Calculated properties

Task: estimate the HSE06 on r2SCAN+rVV10 geometries result for the (21-30)-oriented 180° domain wall in CuBr with the wurtzite structure (an IDB* with a kink every 2½ cells, whose step moves those kinks) (remark: not checked against measurements; small changes of the gap are unreliable).
Answer: theoretical band gap (of a single domain, on the supercell's k-mesh) 2.20 eV, theoretical band gap (with the walls, on the supercell's k-mesh) 2.04 eV, valence band edge relative to a single domain's 0.01 eV and conduction band edge relative to a single domain's -0.15 eV

Task: estimate the HSE06 on r2SCAN+rVV10 geometries result for the antipolar Pbca phase of HfO2 with Sc and Nb substituted on 3.12% and 3.12% of the cation sites, respectively (stress-free, one quasi-random Hf30ScNbO64 cell) (remark: not checked against measurements).
Answer: theoretical band gap (counting any defect levels) 4.72 eV

Q: What does PBEsol give for (Sr, Zr)-codoped w-AlN with Sr on 4.17% and Zr on 4.17% of cation sites (stress-free, one quasi-random Al44Sr2Zr2N48 cell) (remark: the same calculation in HSE06 missed its lab check)?
A: The theoretical band gap (counting any defect levels) is 3.07 eV.

Task: estimate the HSE06 result for Lu-doped wurtzite AlN with Lu on 33.3% of cation sites (stress-free, one quasi-random Al32Lu16N48 cell) (remark: this method missed its lab check).
Answer: theoretical band gap (counting any defect levels) 4.24 eV

Task: estimate the HSE06 on r2SCAN+rVV10 geometries result for Ce-substituted Pca2₁ ZrO2, 18.8% of cation sites (stress-free, one quasi-random Zr26Ce6O64 cell, uniform polarization reversal with the polar and spacer layers swapping roles).
Answer: theoretical band gap (at the transition state) 3.96 eV

Task: estimate the r2SCAN result for B-substituted AlN in the layered hexagonal phase, kept flat, with B at 4.17% cation-site occupancy (clamped to the wurtzite phase's (0001) plane at 0% biaxial strain, one quasi-random Al46B2N48 cell) (remark: the same calculation in HSE06 missed its lab check).
Answer: theoretical band gap (counting any defect levels) 4.13 eV

Task: estimate the HSE06 on r2SCAN+rVV10 geometries result for Al-substituted polar orthorhombic HfO2 with Al on 6.25% of cation sites and 1.56% of the O sites vacant to compensate it ((001) film at +2% biaxial strain, one quasi-random Hf30Al2O63 cell, uniform polarization reversal with oxygen crossing the cation planes, through Pbcm).
Answer: theoretical band gap (at the transition state) 5.02 eV

Q: What does HSE06 on r2SCAN+rVV10 geometries give for In-substituted AlN in the layered hexagonal phase, kept flat, with In at 8.33% cation-site occupancy (stress-free, one quasi-random Al44In4N48 cell) (remark: this method missed its lab check)?
A: The theoretical band gap (counting any defect levels) is 4.05 eV.

Q: What does HSE06 on r2SCAN+rVV10 geometries give for Hf0.5Zr0.5O2 in the tetragonal P42/nmc structure with La replacing 6.25% of the cations, charge-balanced by vacancies on 1.56% of the O sites (clamped to the polar phase's (001) plane at -3% biaxial strain, in its own lowest orientation, one quasi-random Hf15Zr15La2O63 cell) (remark: not checked against measurements; the tetragonal cell is distorted, and is tetragonal only on average)?
A: The theoretical band gap (counting any defect levels) is 5.66 eV.

Q: What does LDA give for polar orthorhombic (Pca21) Hf0.5Zr0.5O2 ((101) film at -2% biaxial strain, one quasi-random Hf16Zr16O64 cell) (remark: not checked against measurements)?
A: The theoretical band gap is 4.08 eV.

Task: estimate the r2SCAN result for antipolar orthorhombic (Pbca) ZrO2 with Sb on 12.5% of the cation sites and compensating vacancies on 3.12% of the O sites (stress-free, one quasi-random Zr28Sb4O62 cell) (remark: not checked against measurements).
Answer: theoretical band gap (counting any defect levels) 2.46 eV

Task: estimate the PBEsol result for Sc-substituted GaN (layered hexagonal, no buckling allowed, 25 cation% Sc in total, packed plane by plane into adjoining basal planes) (stress-free, Ga36Sc12N48 cell) (remark: the same calculation in HSE06 missed its lab check).
Answer: theoretical band gap (counting any defect levels) 1.12 eV

Q: What does PBEsol give for polar orthorhombic (Pca21) HfO2 with La on 6.25% of the cation sites and Nb on 6.25% of the cation sites ((001) film at -2% biaxial strain, one quasi-random Hf28La2Nb2O64 cell) (remark: not checked against measurements)?
A: The theoretical band gap (counting any defect levels) is 3.08 eV.

Task: estimate the LDA result for wurtzite GaN co-doped with Zn on 8.33% of cation sites and O on 8.33% of anion sites (stress-free, one quasi-random Ga44Zn4N44O4 cell) (remark: the same calculation in HSE06 missed its lab check).
Answer: theoretical band gap (counting any defect levels) 1.87 eV

Task: estimate the HSE06 on r2SCAN+rVV10 geometries result for Ruddlesden-Popper-type Sr2TiO4 with 2 La and 2 Sc substituting for Sr and Ti, respectively, per 4 formula units (lowest arrangement found, stress-free, space group Pc) (remark: not checked against measurements).
Answer: theoretical band gap 4.64 eV

Task: estimate the r2SCAN+rVV10 result for antipolar orthorhombic (Pbca) ZrO2 with Ge on 6.25% of the cation sites (clamped to the polar phase's (001) plane at -1% biaxial strain, in its own lowest orientation, one quasi-random Zr30Ge2O64 cell) (remark: not checked against measurements).
Answer: theoretical band gap (counting any defect levels) 3.85 eV

Task: estimate the HSE06 result for m-HfO2 (P21/c) with 50 cat.% Zr filling consecutive cation layers one by one along the polar phase's a axis (stress-free, Hf16Zr16O64 cell).
Answer: theoretical band gap (counting any defect levels) 5.33 eV

Task: estimate the LDA result for ZrO2:Fe (18.8 cat%) in the monoclinic P21/c phase with compensating V_O on 4.69% of sites (stress-free, one quasi-random Zr26Fe6O61 cell) (remark: not checked against measurements; an electronic state is unsure).
Answer: theoretical band gap (counting any defect levels) 0.15 eV

Task: estimate the HSE06 on r2SCAN+rVV10 geometries result for Al-substituted polar orthorhombic HfO2 with Al on 12.5% of cation sites and 3.12% of the O sites vacant to compensate it ((001) film at +2% biaxial strain, one quasi-random Hf28Al4O62 cell) (remark: not checked against measurements; a more distorted form of the stress-free polar phase is lower).
Answer: theoretical band gap (counting any defect levels) 5.46 eV

Task: estimate the HSE06 on r2SCAN+rVV10 geometries result for Fe-substituted polar orthorhombic Hf0.5Zr0.5O2 with Fe on 6.25% of cation sites and 1.56% of the O sites vacant to compensate it (stress-free, one quasi-random Hf15Zr15Fe2O63 cell, uniform polarization reversal with oxygen crossing the cation planes, through Pbcm).
Answer: theoretical band gap (at the transition state) 3.70 eV

Task: estimate the HSE06 on r2SCAN+rVV10 geometries result for Lu-doped wurtzite Al0.83Sc0.17N with Lu on 16.7% of cation sites (stress-free, one quasi-random Al32Sc8Lu8N48 cell) (remark: this method missed its lab check).
Answer: theoretical band gap (counting any defect levels) 4.55 eV

Q: What does r2SCAN give for polar orthorhombic (Pca21) Hf0.5Zr0.5O2 with Gd on 3.12% of the cation sites, Sc on 3.12% of the cation sites and compensating vacancies on 1.56% of the O sites (stress-free, one quasi-random Hf15Zr15GdScO63 cell) (remark: not checked against measurements; 4f levels left out)?
A: The theoretical band gap (counting any defect levels) is 3.80 eV.

Task: estimate the DD-PBE0 on r2SCAN+rVV10 geometries result for rutile-phase TiO2 doped substitutionally with 1 La in place of Ti and interstitially with 1 H per 16 formula units (lowest arrangement found, stress-free, space group P1) (remark: not checked against measurements; the rutile cell is partly reconstructed; the rutile cell can't hold a distortion that may lower it).
Answer: theoretical band gap 3.20 eV

Q: What does HSE06 on r2SCAN+rVV10 geometries give for tetragonal (P42/nmc) Hf0.5Zr0.5O2 with Al on 12.5% of the cation sites, Si on 6.25% of the cation sites and compensating vacancies on 3.12% of the O sites (stress-free, one quasi-random Hf13Zr13Al4Si2O62 cell) (remark: not checked against measurements; the tetragonal cell is distorted, and is tetragonal only on average)?
A: The theoretical band gap (counting any defect levels) is 5.70 eV.